{"formula": "CaNiGaGe", "sg": "No. 63", "xc": "r2SCAN", "solar-weighted absorptance of a planar surface [%]": 42, "localized surface plasmon resonance quality factor −ε1/ε2 at 633 nm": 0.33, "reflectivity at 633 nm [%]": 54, "visible light transmittance of a film 10 nm thick [%]": 37, "polarization contrast in reflectance at 633 nm [points]": 24, "mean imaginary relative permittivity ε″ due to interband transitions in the 800–2500 nm range": 23.5}
{"formula": "ThCuSi", "sg": "P63/mmc", "xc": "r2SCAN", "solar-weighted absorptance of a planar surface [%]": 49, "localized surface plasmon resonance quality factor −ε1/ε2 at 633 nm": 0.00, "reflectivity at 633 nm [%]": 53, "polarization contrast in reflectance at 633 nm [points]": 5, "ratio of the two largest principal plasma energies (smaller/larger)": 1}
{"formula": "Th5SbTe4", "sg": "I4/m", "xc": "r2SCAN", "solar-weighted absorptance of a planar surface [%]": 42, "localized surface plasmon resonance quality factor −ε1/ε2 at 800 nm": 1.61, "reflectivity at 800 nm [%]": 75, "visible light transmittance of a film 10 nm thick [%]": 60, "polarization contrast in reflectance at 800 nm [points]": 0, "ratio of the two largest principal plasma energies (smaller/larger)": 0.97}
{"formula": "Li2CuSn2", "sg": "No. 164", "xc": "r2SCAN", "solar-weighted absorptance of a planar surface [%]": 44, "localized surface plasmon resonance quality factor −ε1/ε2 at 633 nm": 0.00, "reflectivity at 633 nm [%]": 31, "visible light transmittance of a film 10 nm thick [%]": 47, "polarization contrast in reflectance at 633 nm [points]": 8, "ratio of the two largest principal plasma energies (smaller/larger)": 1}
{"formula": "YRu2B2", "sg": "No. 70", "xc": "r2SCAN", "solar-weighted absorptance of a planar surface [%]": 48, "localized surface plasmon resonance quality factor −ε1/ε2 at 633 nm": 0.00, "reflectivity at 633 nm [%]": 52, "visible light transmittance of a film 10 nm thick [%]": 23, "polarization contrast in reflectance at 633 nm [points]": 6, "mean imaginary relative permittivity ε″ due to interband transitions in the 800–2500 nm range": 23.4}
{"formula": "PtInAl", "sg": "P4/nmm", "xc": "r2SCAN", "solar-weighted absorptance of a planar surface [%]": 23, "localized surface plasmon resonance quality factor −ε1/ε2 at 633 nm": 2.64, "reflectivity at 633 nm [%]": 84, "visible light transmittance of a film 10 nm thick [%]": 52, "polarization contrast in reflectance at 633 nm [points]": 4, "ratio of the two largest principal plasma energies (smaller/larger)": 1}
{"formula": "CaBeGe", "sg": "No. 129", "xc": "r2SCAN+rVV10", "solar-weighted absorptance of a planar surface [%]": 59, "localized surface plasmon resonance quality factor −ε1/ε2 at 633 nm": 0.00, "reflectivity at 633 nm [%]": 40, "visible light transmittance of a film 10 nm thick [%]": 27, "polarization contrast in reflectance at 633 nm [points]": 6}
{"formula": "Zr2SiAs3", "sg": "No. 115", "xc": "r2SCAN+rVV10", "solar-weighted absorptance of a planar surface [%]": 48, "localized surface plasmon resonance quality factor −ε1/ε2 at 633 nm": 0.00, "reflectivity at 633 nm [%]": 49}
{"formula": "PdAuTe4", "sg": "No. 10", "xc": "r2SCAN+rVV10", "solar-weighted absorptance of a planar surface [%]": 30, "localized surface plasmon resonance quality factor −ε1/ε2 at 300 nm": 0.38, "ratio of the two largest principal plasma energies (smaller/larger)": 0.95}
{"formula": "NiAs-type PtSn", "sg": "No. 194", "xc": "r2SCAN", "solar-weighted absorptance of a planar surface [%]": 34, "localized surface plasmon resonance quality factor −ε1/ε2 at 633 nm": 0.71, "reflectivity at 633 nm [%]": 60, "visible light transmittance of a film 10 nm thick [%]": 34}
{"formula": "LiSn", "sg": "No. 10", "xc": "r2SCAN", "solar-weighted absorptance of a planar surface [%]": 25, "localized surface plasmon resonance quality factor −ε1/ε2 at 555 nm": 0.74, "reflectivity at 555 nm [%]": 75, "visible light transmittance of a film 10 nm thick [%]": 21, "polarization contrast in reflectance at 555 nm [points]": 25, "ratio of the two largest principal plasma energies (smaller/larger)": 0.84}
{"formula": "SrPt2Ge2", "sg": "P4/nmm", "xc": "r2SCAN", "solar-weighted absorptance of a planar surface [%]": 35, "localized surface plasmon resonance quality factor −ε1/ε2 at 633 nm": 0.86, "reflectivity at 633 nm [%]": 68, "visible light transmittance of a film 10 nm thick [%]": 39, "polarization contrast in reflectance at 633 nm [points]": 3, "mean imaginary relative permittivity ε″ due to interband transitions in the 800–2500 nm range": 35.7}
{"formula": "BaBe2Si2", "sg": "No. 139", "xc": "r2SCAN", "solar-weighted absorptance of a planar surface [%]": 54, "localized surface plasmon resonance quality factor −ε1/ε2 at 633 nm": 0.00, "reflectivity at 633 nm [%]": 41, "visible light transmittance of a film 10 nm thick [%]": 29, "polarization contrast in reflectance at 633 nm [points]": 3, "ratio of the two largest principal plasma energies (smaller/larger)": 1}
{"formula": "SrCa2Pt", "sg": "No. 63", "xc": "r2SCAN", "solar-weighted absorptance of a planar surface [%]": 39, "localized surface plasmon resonance quality factor −ε1/ε2 at 532 nm": 0.87, "reflectivity at 532 nm [%]": 58, "visible light transmittance of a film 10 nm thick [%]": 50, "polarization contrast in reflectance at 532 nm [points]": 18}
{"formula": "AuGa8", "sg": "No. 166", "xc": "r2SCAN", "solar-weighted absorptance of a planar surface [%]": 9, "localized surface plasmon resonance quality factor −ε1/ε2 at 633 nm": 2.36, "reflectivity at 633 nm [%]": 89, "visible light transmittance of a film 10 nm thick [%]": 11, "polarization contrast in reflectance at 633 nm [points]": 9, "mean imaginary relative permittivity ε″ due to interband transitions in the 800–2500 nm range": 83.8}
{"formula": "Ti3Pt5", "sg": "Ibam", "xc": "r2SCAN", "solar-weighted absorptance of a planar surface [%]": 45, "localized surface plasmon resonance quality factor −ε1/ε2 at 633 nm": 0.00, "reflectivity at 633 nm [%]": 52, "visible light transmittance of a film 10 nm thick [%]": 17, "polarization contrast in reflectance at 633 nm [points]": 3, "ratio of the two largest principal plasma energies (smaller/larger)": 0.87}
{"formula": "CaCd2In", "sg": "No. 225", "xc": "r2SCAN", "solar-weighted absorptance of a planar surface [%]": 26, "localized surface plasmon resonance quality factor −ε1/ε2 at 633 nm": 0.91, "reflectivity at 633 nm [%]": 71, "visible light transmittance of a film 10 nm thick [%]": 23, "polarization contrast in reflectance at 633 nm [points]": 0}
{"formula": "PtCdSn", "sg": "No. 62", "xc": "r2SCAN", "solar-weighted absorptance of a planar surface [%]": 36, "localized surface plasmon resonance quality factor −ε1/ε2 at 633 nm": 0.16, "reflectivity at 633 nm [%]": 61, "visible light transmittance of a film 10 nm thick [%]": 19, "polarization contrast in reflectance at 633 nm [points]": 10, "ratio of the two largest principal plasma energies (smaller/larger)": 0.84}
{"formula": "Ca4In3Ge4", "sg": "C2/m", "xc": "r2SCAN", "solar-weighted absorptance of a planar surface [%]": 46, "localized surface plasmon resonance quality factor −ε1/ε2 at 300 nm": 0.66, "reflectivity at 300 nm [%]": 59, "visible light transmittance of a film 10 nm thick [%]": 20, "polarization contrast in reflectance at 300 nm [points]": 9}
{"formula": "Li4Hg", "sg": "No. 87", "xc": "r2SCAN", "solar-weighted absorptance of a planar surface [%]": 20, "localized surface plasmon resonance quality factor −ε1/ε2 at 555 nm": 2.79, "reflectivity at 555 nm [%]": 82, "visible light transmittance of a film 10 nm thick [%]": 54, "polarization contrast in reflectance at 555 nm [points]": 0, "ratio of the two largest principal plasma energies (smaller/larger)": 0.95}
{"formula": "Y4Ga2Te3", "sg": "No. 164", "xc": "r2SCAN+rVV10", "solar-weighted absorptance of a planar surface [%]": 54, "localized surface plasmon resonance quality factor −ε1/ε2 at 800 nm": 0.07}
{"formula": "Zr3Os2Pt", "sg": "No. 164", "xc": "r2SCAN", "solar-weighted absorptance of a planar surface [%]": 41, "localized surface plasmon resonance quality factor −ε1/ε2 at 633 nm": 0.00, "reflectivity at 633 nm [%]": 47, "visible light transmittance of a film 10 nm thick [%]": 28, "polarization contrast in reflectance at 633 nm [points]": 1, "mean imaginary relative permittivity ε″ due to interband transitions in the 800–2500 nm range": 49.7}
{"formula": "GeNbS4", "sg": "P-3m1", "xc": "r2SCAN", "solar-weighted absorptance of a planar surface [%]": 70, "visible light transmittance of a film 200 nm thick [%]": 4, "ratio of the two largest principal plasma energies (smaller/larger)": 1, "reflectivity at 555 nm [%]": 22, "localized surface plasmon resonance quality factor −ε1/ε2 at 555 nm": 0.00, "polarization contrast in reflectance at 555 nm [points]": 6}
{"formula": "In4Sn", "sg": "No. 164", "xc": "r2SCAN+rVV10", "solar-weighted absorptance of a planar surface [%]": 10, "localized surface plasmon resonance quality factor −ε1/ε2 at 633 nm": 2.80, "reflectivity at 633 nm [%]": 91, "visible light transmittance of a film 10 nm thick [%]": 13, "polarization contrast in reflectance at 633 nm [points]": 2, "mean imaginary relative permittivity ε″ due to interband transitions in the 800–2500 nm range": 88.3}
{"formula": "AuGa4", "sg": "No. 229", "xc": "r2SCAN", "solar-weighted absorptance of a planar surface [%]": 15, "localized surface plasmon resonance quality factor −ε1/ε2 at 633 nm": 1.52, "reflectivity at 633 nm [%]": 83, "visible light transmittance of a film 10 nm thick [%]": 18, "polarization contrast in reflectance at 633 nm [points]": 0, "mean imaginary relative permittivity ε″ due to interband transitions in the 800–2500 nm range": 44.2}
{"formula": "CaPdIn", "sg": "No. 189", "xc": "r2SCAN", "solar-weighted absorptance of a planar surface [%]": 33, "localized surface plasmon resonance quality factor −ε1/ε2 at 633 nm": 1.07, "reflectivity at 633 nm [%]": 73, "visible light transmittance of a film 10 nm thick [%]": 43}
{"formula": "CaRh2Ge2", "sg": "No. 139", "xc": "r2SCAN", "solar-weighted absorptance of a planar surface [%]": 47, "localized surface plasmon resonance quality factor −ε1/ε2 at 633 nm": 0.00, "reflectivity at 633 nm [%]": 51, "VLT of a 10 nm film [%]": 32}
{"formula": "ScSn2", "sg": "I41/amd", "xc": "r2SCAN", "solar-weighted absorptance of a planar surface [%]": 35, "localized surface plasmon resonance quality factor −ε1/ε2 at 250 nm": 0.66, "reflectivity at 250 nm [%]": 59, "visible light transmittance of a film 10 nm thick [%]": 21}
{"formula": "Li2MgIn3", "sg": "Pmma", "xc": "r2SCAN", "solar-weighted absorptance of a planar surface [%]": 19, "localized surface plasmon resonance quality factor −ε1/ε2 at 250 nm": 2.34, "reflectivity at 250 nm [%]": 75, "visible light transmittance of a film 10 nm thick [%]": 24, "polarization contrast in reflectance at 250 nm [points]": 8}
{"formula": "trigonal PtBi2", "sg": "No. 157", "xc": "r2SCAN+rVV10", "solar-weighted absorptance of a planar surface [%]": 36, "localized surface plasmon resonance quality factor −ε1/ε2 at 800 nm": 0.00}
{"formula": "YAsS", "sg": "No. 129", "xc": "r2SCAN", "solar-weighted absorptance of a planar surface [%]": 45, "localized surface plasmon resonance quality factor −ε1/ε2 at 633 nm": 0.55, "reflectivity at 633 nm [%]": 59}
{"formula": "IrTe", "sg": "No. 194", "xc": "r2SCAN+rVV10", "solar-weighted absorptance of a planar surface [%]": 33, "ratio of the two largest principal plasma energies (smaller/larger)": 0.79, "average 400–700 nm optical absorption per particle volume for a small spherical nanoparticle in water [μm² per μm³]": 24.7}